Simulation summary

- monoclinic lithium scandium tantalum sulfide LiScTaS4 [P2/m, #10]: PBEsol mean distance between the tantalum site and the 6 closest atoms 2.468 angstrom
- monoclinic MoTaS2Se2 [Pm, #6]: PBE+D3(BJ) mean distance between the tantalum site and the 6 closest atoms 2.526 angstrom
- monoclinic hafnium titanium tantalum oxide HfTi2TaO8 [Pm, #6]: r2SCAN mean distance between the tantalum site and the 6 closest atoms 2.000 angstrom
- monoclinic niobium tantalum oxide NbTa3O8 [C2/m, #12]: PBEsol mean distance between the tantalum site and the 6 closest atoms 2.040 angstrom
- monoclinic Ta2W2STe7 [Cm, #8]: rev-vdW-DF2 mean distance between the tantalum site and the 6 closest atoms 2.758 angstrom
- monoclinic hafnium tantalum nitride Hf2Ta5N7 [C2/m, #12]: PBE mean distance between the tantalum site and the 6 closest atoms 2.230 angstrom